gas-phase oxygen transfer Ru(CH3)Cp(CO) + N2O → RuO(CH3)Cp(CO) + N2; ωB97X-D3(BJ); d(Ru–O) of the new bond in the first product: 1.78 Å; Mayer bond order of the new Ru-O bond in the first product: 1.48; Hirshfeld atomic charge of ruthenium in product 1: 0.46 e